* Dy<sub>2</sub>SeS (space group R3m): r2SCAN+rVV10 formation energy from the elements -2.21 eV/atom